Simulation summary

r2SCAN meta-GGA gives HfIrZn [Pnma] a B0 of 173 GPa. Boltzmann equation in r2SCAN, with C's mass set to 3 predicts that Sc4C3 [I-43d] (temperature: 300, grain: 50, mass of: C, mass: 3.0) has an orientation-averaged phonon thermal conductivity at 300 K from the Boltzmann transport equation using r²SCAN and a modified mass for one element of 20.91 W/m-K, a lattice thermal conductivity along the most conductive direction at 300 K (BTE, r2SCAN, atomic mass of one element changed) of 20.91 W/m-K, a smallest principal component of the lattice thermal conductivity tensor at 300 K from the Boltzmann transport equation with r²SCAN and a modified mass for one element of 20.91 W/m-K, a lattice thermal conductivity anisotropy κ_max/κ_min at 300 K with one element's mass changed (BTE, r2SCAN) of 1.00, a κ_lat (avg., isotopically pure, 300 K, r2SCAN-BTE, mass of one element modified) of 21.10 W/m-K and a mean phonon Γ/ω at 300 K (r2SCAN BTE, atomic mass of one species altered) of 0.67 %. TASK predicts that Ag2Cu2TiS4 [I-42m] has a calculated direct–fundamental bandgap difference (TASK) of 0.26 eV. r2SCAN+U predicts that scheelite-type SrMoO4 [I41/a] has a net magnetization of 0.00 μB/atom. r2SCAN meta-GGA predicts that KBaTa2O6 [P4/mmm] has a net magnetization of 0.00 μB/atom. r2SCAN meta-GGA predicts that CaGa2S4 [Cccm] has a crystallographic density Dx of 3.29 g/cm^3, an E_hull (compound itself excluded from the hull) of 18 meV atom⁻¹ and a cohesive energy per atom of 4.10 eV per atom. G0W0@r2SCAN gives SrAl2Ge2 [P-3m1] a τe at 2 eV (G₀W₀) of 15.9 fs, an electron IMFP at 2 eV (G0W0) of 10.4 nm, an electron IMFP at 5 eV (G0W0) of 2.9 nm, a hot-hole lifetime at 2 eV (G0W0) of 10.3 fs and an inelastic mean free path (IMFP) of 2 eV holes from G₀W₀ of 5.5 nm. r2SCAN+rVV10 predicts that Sb4Te2S [R-3m] has a net magnetization of 0.00 μB/atom. r2SCAN+rVV10 gives Na4Sn2Bi5 [P2/m] a net magnetization of 0.00 μB/atom. Boltzmann equation in r2SCAN predicts that CuAlTeS [I212121] (temperature: 300) has a Tr(κL)/3 (r2SCAN, T = 300 K) of 3.97 W/m-K, a worst-direction phonon thermal conductivity kph at 300 K (Boltzmann transport, r2SCAN) of 3.87 W/m-K, a max-to-min anisotropy ratio of the phonon thermal conductivity at 300 K from r²SCAN BTE calculations of 1.06, a mean relative spectral width of the phonon modes at 300 K from Boltzmann transport theory at the r²SCAN level of 3.82 % and a Wigner coherence term as a fraction of the total lattice thermal conductivity at 300 K (r2SCAN, Boltzmann transport) of 2.79 %. r2SCAN meta-GGA gives CaHf15O31 [P1] a net magnetization of 0.00 μB/atom. r2SCAN meta-GGA predicts that LaPd5 [P6/mmm] (spin-orbit: if heavy) has a r2SCAN resistivity of a square wire of width 8 nm at 300 K, including any spin-orbit correction of 50.4 micro-ohm cm. r2SCAN meta-GGA predicts that LaIr3Ge2 [P6/mmm] has a net magnetization of 0.00 μB/atom. HSE06+D3 predicts that PdSe2O5 [C2/c] has a calculated direct gap Eg^dir of 3.00 eV, a calculated E_gap with SO coupling of 2.98 eV, a crystallographic density Dx of 4.99 g/cm^3 and an E_hull (compound itself excluded from the hull) of -17 meV atom⁻¹. r2SCAN meta-GGA gives Ba3GaO5 [Pnma] a formation energy from the elements of -2.48 eV per atom. r2SCAN+rVV10 predicts that rock-salt MgS [Fm-3m] has a r2SCAN full-QHA average linear CTE at 300 K of 16.2 ppm/K and a percentage of the positive CTE contribution offset by negative-Grüneisen modes at 300 K (r2SCAN) of 0.00 %. When it is measured, the linear thermal expansion coefficient is 14.6 10⁻⁶/K (cubic).